Simulation summary

| Compound | Symmetry | System | Functional | Remark | Result |
|---|---|---|---|---|---|
| Sn2MnY6 | P-62m, No. 189 | - | MACE-MPA-0 (machine-learned potential) | - | stiffness matrix element C44 35.53 GPa; νH 0.276; longitudinal sound speed in the polycrystalline material 3.678 km/s; transverse sound velocity vt of the polycrystalline aggregate 2.045 km/s; Debye characteristic temperature from elastic data 222.8 K |
| SnRh2Y5 | Fmmm, No. 69 | - | DFT-r2SCAN | - | DOS within ~0.4 eV of EF 0.878 states/eV per atom |
| BiAg2SbSe4 | Imma, No. 74 | - | DFT-r2SCAN | - | E_f -0.26 eV/atom |
| Mn4Al3 | - | (001) film, about 10 Å thick ({100} on the underlying cubic axes), with Cd for the outermost Al | DFT-PBEsol | - | avg. NN distance rNN 2.484 Å; out-of-plane distance between the outermost atoms 9.398 Å; distance from a substituted site to the nearest host atom in the film 2.786 Å |
| ZnAs2F12 | P-1, No. 2 | two-dimensional (2D) nanosheet, 1 layer | DFT (LDA) | - | CBM depth below vacuum 6.38 eV |
| Zr4CoAg | P4/mmm | (110) surface, 4.5 Å film | DFT-HSE06 | - | DOS within ~0.2 eV of EF 0.523 states/eV per atom; largest on-site spin moment 1.619 μ_B |
| Ag2LaMg(10-10) slab | P6_3/mmc, No. 194 | 8.3 Å film | DFT-r2SCAN | - | avg. NN distance rNN 2.904 Å; geometric slab thickness excluding atomic radii 6.552 Å; smallest interatomic separation 2.791 Å |
| Pt2SnSb3 | Pm | neutral Sb vacancy (site 3 of 3), 24-atom cell | DFT-PBEsol | - | DOS within ~0.4 eV of EF 0.401 states/eV per atom |
| Al3GaPSb3 | R3m, No. 160 | neutral Ga vacancy (VGa), 32-atom cell, from the pure elements | DFT-HSE06 | doubtful: it includes the strain energy of another functional's geometry | energy of formation 3.97 eV |
| Pt2TaSi3 | - | (010)-cut slab, about 9 Å thick (on the ordered crystal's own axes), with V for the outermost Ta | DFT (LDA) | - | vacuum work function 4.20 eV |
| Mo3TiS7Se | Pm, No. 6 | neutral Mo vacancy (VMo) (next to 4 S and 2 Se), 24-atom cell, from the pure elements | DFT-r2SCAN | doubtful: it includes the strain energy of another functional's geometry | energy of formation 5.84 eV |
| gold dialuminide | - | (311)-cut slab, about 13 Å thick, with Ga for the outermost Al | DFT-PBEsol | - | DOS within ~0.2 eV of EF 0.445 states/eV per atom |